KC$_2$N$_2$I [C2/m] was studied in r2SCAN meta-GGA, where its average electronic part of the relative permittivity equals 2.527 and its zero-frequency electronic refractive index (directional average) equals 1.590. ZnSiO$_3$ (zinc metasilicate) [Amm2] (using the ZnGeO$_3$ cell parameters) was studied in evGW0@r²SCAN, where its calculated minimum direct band gap equals 5.830 eV.